Calculated properties

PBEsol predicts that the Σ3(554̄)/(1̄1̄8)[11̄0] asymmetric tilt boundary of body-centered cubic molybdenum (remark: not checked against measurements) has a work of separation, W_sep of 5.80 J/m^2.

RPBE gives the Σ33 (714)/[112̄] symmetric tilt boundary of bcc-W (remark: not checked against measurements) a work of separation, W_sep of 4.34 J/m^2.

RPBE predicts that an asymmetric Σ5 (670)/(92̄0) [001] tilt boundary in fcc copper (remark: not checked against measurements) has a work of separation, W_sep of 1.90 J/m^2.

RPBE predicts that the Σ11 [11̄0] asymmetric tilt boundary with (771̄)/(5̄5̄7) boundary planes in FCC Al (remark: not checked against measurements) has a work of separation, W_sep of 1.29 J/m^2.

RPBE gives the (11-24)[1-100] symmetric tilt grain boundary in hcp Ru (remark: not checked against measurements) a work of separation, W_sep of 4.22 J/m^2.